Simulation summary

* CdIn2SnN4 (I-42m): TASK (remark: doubtful: the gap is so narrow that the bands may be inverted) hole effective mass (harmonic mean over directions) 0.095 m0
* tetragonal K2CdGeSe4 (I-42m): r²SCAN hole effective mass (harmonic mean over directions) 0.946 m0
* Li3PSe3S (Cm): BEEF-vdW hole effective mass (harmonic mean over directions) 1.189 m0
* rhombohedral CsKBr2 (R-3m): r2SCAN+SOC hole effective mass (harmonic mean over directions) 1.536 m0